First-principles data

Compound & Symmetry & Case & Theory & Average volume per atom [Å^3/atom] \\
\hline
La₃In₂ & Immm & -1.2% biaxial strain parallel to (010) & r2SCAN & 31.7 \\
LaAgTe2 & P212121 & - & MACE-MPA-0+D3(BJ) (machine-learned potential) & 31.3 \\